Calculated properties

Within r2SCAN, CuIn3P2Te2 in P-4m2, tetragonal is found to have a clamped-ion permittivity ε∞ computed with the r2SCAN functional of 11.65.
BiNbO4 in P-1, triclinic was studied in r2SCAN, where its clamped-ion permittivity ε∞ computed with the r2SCAN functional equals 5.76.
Sr3(BO3)2 in R-3c, rhombohedral was studied in r2SCAN, where its clamped-ion permittivity ε∞ computed with the r2SCAN functional equals 2.94.
Within r2SCAN, gamma-Li2BeSiO4 is found to have a clamped-ion permittivity ε∞ computed with the r2SCAN functional of 2.64.